At the PBE level, a neutral Bi-on-Ru antisite in BiRuO3 [R3c] (30-atom cell, from the pure elements) shows a formation energy of 0.15 eV.

At the PBEsol level, CaY₂Te₂Se₂ [P2/m] shows a mean distance from Y to its 6 nearest neighbours of 2.949 Å.

At the AM05 level, Mg2SeS [P4/mmm] shows a volume of 19.0 Å³ per atom.

At the PBEsol level, an As substitutional (AsSb) in gray antimony (Sb) (3.12% As substitution) (remark: doubtful: the k-mesh, or the interpolation on it, may be too coarse) shows a density of states within about 0.4 eV of the Fermi level of 0.205 states/eV per atom.